Simulation summary

Compound; Space group; Case; Theory; Remark; Result
Ta2Mo; P-3m1; -; PBEsol; -; "electronic DOS in a window of about ±0.2 eV centered on the Fermi energy 0.960 states/eV per atom; VRH shear modulus G 56.54 GPa; polycrystalline Young's modulus (Hill) 156.8 GPa; C11 301.0 GPa; C12 186.9 GPa; C13 199.0 GPa"
CaMn4Ge6(0 0 1) surface; I-42m; d_slab = 8.7 Å; r2SCAN; -; "electronic DOS in a window of about ±0.2 eV centered on the Fermi energy 0.502 states/eV per atom; spin polarisation near the Fermi level -23.71 %; maximum local spin moment 3.577 μ_B"
W5Mo; C2/m; (110) surface, 6.0 Å film; HSE06; -; electronic DOS in a window of about ±0.2 eV centered on the Fermi energy 0.718 states/eV per atom
Ti3B4(0 1 0) surface; Immm; d_slab = 4.8 Å; PBEsol; -; electronic DOS in a window of about ±0.2 eV centered on the Fermi energy 0.716 states/eV per atom
WRh3(3 1 1) surface; Pm-3m; d_slab = 10.4 Å; vdW-DF3-opt2; -; electronic DOS in a window of about ±0.2 eV centered on the Fermi energy 0.865 states/eV per atom
BaAl2Ge2; I4/mmm; -; LDA; -; electronic DOS in a window of about ±0.2 eV centered on the Fermi energy 0.228 states/eV per atom
NbNi8; I4/mmm; (100) surface, 11.2 Å film; r2SCAN; -; "electronic DOS in a window of about ±0.2 eV centered on the Fermi energy 0.879 states/eV per atom; spin polarisation near the Fermi level -68.41 %; maximum local spin moment 0.961 μ_B"
Hf5ZrRu6(0 1 0) surface; Cmmm; d_slab = 6.8 Å; r2SCAN; doubtful; electronic DOS in a window of about ±0.2 eV centered on the Fermi energy 0.655 states/eV per atom
PtCuGa4(1 0 1) surface; P4/mmm; d_slab = 6.7 Å; HSE06; -; electronic DOS in a window of about ±0.2 eV centered on the Fermi energy 0.225 states/eV per atom
Ti2TaNi; P4/mmm; (110) surface, 6.3 Å film; SOGGA; -; electronic DOS in a window of about ±0.2 eV centered on the Fermi energy 1.246 states/eV per atom
TaMo3(1 0 0) surface; C2/m; d_slab = 6.3 Å; r2SCAN; -; electronic DOS in a window of about ±0.2 eV centered on the Fermi energy 0.918 states/eV per atom
TaRu; Cmmm; -; r2SCAN; -; "electronic DOS in a window of about ±0.2 eV centered on the Fermi energy 0.796 states/eV per atom; mean carrier speed at the Fermi energy 4.694 10⁵ m/s"